DFT results

crystal, space group, system, functional, remark, result
Ba₃Mg₅ZnSb₆, P31m, -, PET-OMat-S (machine-learned potential), -, enthalpy of formation -0.71 eV atom⁻¹
Nb6W, C2/m, -, r2SCAN, -, calculated band gap Eg 0.00 eV
Bi₄S₃Se₃, Pmc2₁, -, HSE06, -, calculated band gap Eg 1.63 eV
Pd3NiSb8, R-3, "neutral Sb interstitial, 24-atom cell", HSE06, -, DOS near EF (about ±0.4 eV) 0.322 states/eV per atom
NiAs-type scandium monotelluride, -, -, PBEsol, -, DOS near EF (about ±0.4 eV) 0.779 states/eV per atom
scandium aluminate perovskite, -, -, HSE06+BSE, -, lowest direct exciton binding energy 0.752 eV; lowest optically allowed excitonic transition energy 6.138 eV; n_BSE(589 nm) 2.083
Cs₂Rb₂HgBi₂, R3̄m, "(112̄0) face, d_slab = 15.9 Å", MS0, doubtful: it includes the strain energy of another functional's geometry, specific surface energy 0.20 J/m2
TiPtAu, I4mm, "(110) surface, 11.8 Å film", HSE06, -, workfunction 4.83 eV
Ta₆CrGa, Pm3̄, -, v2-sregTM, -, DOS near EF (about ±0.4 eV) 0.747 states/eV per atom; spin polarization near EF -15.31 %; largest local magnetic moment (spin contribution) 1.747 Bohr magnetons
K2CdSbH, P21/m, "(010) surface, 9.6 Å film", HSE06, -, calculated lowest direct band-gap energy E_dir 1.969 eV
Ca₆Zn₅Ga, C2/m, "substitutional Al impurity at the Zn site (site 2 of 3), substitution level 1/15", r2SCAN, -, a 5.133 Å; length of lattice vector b 15.42 Å; unit cell dimension c 7.401 Å; average distance from the dopant site to its 8 nearest neighbors 3.201 Å; per-atom volume change ΔV/V0 0.281 %
SrNi₂Zn₃, P6/mmm, "substitutional Mn impurity at the Ni site, substitution level 1/12", r2SCAN+rVV10, -, DOS near EF (about ±0.4 eV) 0.502 states/eV per atom; spin polarization near EF -5.99 %; net spin magnetisation per cell 3.313 Bohr magnetons; largest local magnetic moment (spin contribution) 3.909 Bohr magnetons